Simulation summary

Q: What does r²SCAN give for an O atom (bonded to 1 In and 2 Ga; 3.86 Å from the defect) at interstitial H (charge +1; as a hydroxyl; nearest metals Ga at 2.5 Å, Ga at 2.5 Å, Zn at 2.6 Å, In at 2.9 Å and In at 3.2 Å) in low-density amorphous structure of InGaZnO4 at 4.75 grams per cubic centimetre (remark: such values missed their lab check; a learned potential made the glass; the structure isn't a minimum in HSE06)?
A: The NQCC C_Q for ¹⁷O is 5.35 MHz and the quadrupolar asymmetry is 0.34.